Calculated properties

Calculations on Pt$_4$Co$_3$W$_2$(110) [#12] (10.3 Å slab) with DFT-PBEsol yield a mean nearest-neighbour distance of 2.507 Å, a vertical distance between the film's topmost and bottommost nuclei of 8.934 Å and a minimum nearest-neighbour distance of 2.395 Å.

Calculations on SnHgNa$_2$Se$_4$(100) [#82] (6.7 Å slab) with hybrid DFT (HSE06) yield a mean nearest-neighbour distance of 2.564 Å, a vertical distance between the film's topmost and bottommost nuclei of 8.153 Å and a minimum nearest-neighbour distance of 2.437 Å.

With DFT (r2SCAN), we obtain for Sc$_5$SbSe$_4$(010) [#71] (9.7 Å slab) a mean nearest-neighbour distance of 2.674 Å, a vertical distance between the film's topmost and bottommost nuclei of 8.095 Å and a minimum nearest-neighbour distance of 2.581 Å.

Calculations on HfAg$_2$BaSe$_4$(010) [#23] (11.4 Å slab) with DFT (r2SCAN) yield a mean nearest-neighbour distance of 2.627 Å, a vertical distance between the film's topmost and bottommost nuclei of 10.94 Å and a minimum nearest-neighbour distance of 2.506 Å.